First-principles data

PET-OMAD-S (machine-learned potential) run on Ga3AlN4 [No. 156], uniaxially strained by -2.25% along [11-20], zero transverse strain finished: lowest q = 0 optical phonon frequency ν_opt (minus sign if imaginary) = 99.20 cm^-1
MACE-MPA-0+D3(BJ) (machine-learned potential) run on Ga6P3As2Sb [No. 8] finished: lowest q = 0 optical phonon frequency ν_opt (minus sign if imaginary) = 57.96 cm^-1